Simulation summary

We ran PBEsol on r²SCAN+rVV10 geometries on a freestanding (001)-oriented monoclinic HfO$_{2}$ (P21/c) thin film with a thickness of 6 cation layers (biaxial strain ε = +3%, bare surfaces) (remark: not checked against measurements) and found that its surface energy (mean of both faces, relative to the equally strained crystal) is 1.7 J/m², its energy relative to the bulk monoclinic (P21/c) phase without strain is 569.5 meV per cation, its energy of the equally strained crystal that it was cut from relative to the bulk monoclinic (P21/c) phase without strain is 77.4 meV per cation and its magnitude of the difference between its faces' vacuum levels is 0.00 eV.

We ran r²SCAN+rVV10 on MeCHO adsorbed on amorphous Si2N2O with 1.7 NH2, 3.4 OH and 3.4 NH per nm² (coverage 0.85 per nm², intact) (remark: one small patch, and a learned potential made the glass; the surface is metastable, as it has a lower form; at best metastable, as a reacted form is lower in r2SCAN+rVV10) and found that its shortest bond from adsorbate O to surface Si is 1.70 Å, its shortest bond from adsorbate C to surface N is 1.47 Å, its shortest hydrogen bond (O-H···O, from the surface's H to the acceptor) is 1.96 Å, its largest change in C-O bond length on adsorption is 0.218 Å, its largest change in C-H bond length on adsorption is -0.019 Å and its largest change in C-C bond length on adsorption is 0.013 Å.

We ran r²SCAN+rVV10 on EtSH adsorbed on a free monolayer of WS2 (coverage 0.72 per nm², intact) and found that its shortest nonbonded distance from adsorbate H to surface S is 2.88 Å.

When a Si atom (in F3Si; bonded to 3 F, and to Si of the surface) of reacted SiF4 (split into F3Si (on Si) and F (on Si)) on bare Si(100) in the p(2×2) buckled-dimer reconstruction (surface coverage 0.85 nm⁻²) is calculated with HSE06 ΔSCF on r²SCAN+rVV10 geometries (remark: not checked against measurements; other products may be lower), the core-level Si 2p3/2 binding-energy shift (relative to Si bonded to 4 F in gaseous SiF4) is -3.97 eV.

When zinc hopping between interstitial positions in HfN (Fm$\bar{3}$m, cubic) is calculated with r2SCAN (remark: not checked against measurements), the migration barrier (in all three dimensions) is 2.88 eV, the solution energy at the highest saddle (against bulk Zn) is 11.05 eV, the energy of the true interstitial above the lowest form, where it takes a host atom's site is 1.86 eV and the migration barrier as a true interstitial, never resting on a host atom's site is 1.02 eV.

When As substituting for Si at the Σ9 (221)[1-10] symmetric tilt grain boundary in fluorite CoSi2 (1.27 nm² per solute atom) is calculated with RPBE (remark: not checked against measurements), the Rice-Wang change in the work of separation per solute atom (negative if embrittling) (solute at its most stable site on either fracture surface) is -1.08 eV.

We ran r²SCAN+rVV10 on adsorbed SiF$_{4}$ on β-Si$_{3}$N$_{4}$(0001) with surface densities of 6.0 nm⁻² OH and 6.0 nm⁻² NH (intact molecule, surface coverage 0.67 nm^-2) (remark: the surface is metastable, as it has a lower form) and found that its net Bader charge on the adsorbate is -0.02 e and its vacuum level shift on adsorption is -0.05 eV.

When the aqueous oxidation of the Si-Si bond of Si(SiH3)(OH)2-SiH3 (a cluster model of silicon) by H2O2 (3 further explicit waters, etchant at 1 mol/L, multistep oxidation) is calculated with ωB97M-V/SMD//B3LYP-D4 (remark: this method missed its lab check), the gas-phase electronic part of the Gibbs energy barrier at 25 °C is -8.8 kJ/mol, the continuum solvation part of the Gibbs energy barrier at 25 °C is 40.5 kJ/mol, the zero-point part of the Gibbs energy barrier at 25 °C is 1.6 kJ/mol, the thermal enthalpy part of the Gibbs energy barrier at 25 °C is -0.3 kJ/mol and the entropic (-TΔS) part of the Gibbs energy barrier at 25 °C is 53.7 kJ/mol.